First-principles data

Calculations on La$_{Ga}$ in zinc-blende GaSb [F-43m] with r2SCAN+rVV10 yield a distance from the La atom to its nearest neighbour, Sb (charge +2) of 3.08 Å, a displacement of the La atom from the lattice site (charge +2) of 1.36 Å, a distance from the La atom to its nearest neighbour, Sb (charge 0) of 2.96 Å and a displacement of the La atom from the lattice site (charge 0) of 1.76 Å.
With HSE06 hybrid DFT, we obtain for La$_{In}$ in InSb-I a distance from the La atom to its nearest neighbour, Sb (charge 0) of 3.05 Å and a displacement of the La atom from the lattice site (charge 0) of 2.07 Å.